First-principles data

ordered Hf0.25Zr0.75S0.25Te1.75 in #156 / rVV10 / DOS near EF (about ±0.4 eV) 0.319 states/eV per atom
Pt7Au2(0001) in #162, 13.7 Å slab / TM (remark: doubtful: it includes the strain energy of another functional's geometry) / γ_surf 2.00 J m⁻²